First-principles data

zinc-blende CdTe, Nb substituting for Cd (Nb_Cd) | HSE06 | distance from the Nb atom to its nearest neighbour, Te (charge +2): 2.68 Å | displacement of the Nb atom from the lattice site (charge +2): 0.06 Å | distance from the Nb atom to its nearest neighbour, Te (charge +1): 2.74 Å | displacement of the Nb atom from the lattice site (charge +1): 0.07 Å | distance from the Nb atom to its nearest neighbour, Te (charge 0): 2.78 Å | displacement of the Nb atom from the lattice site (charge 0): 0.15 Å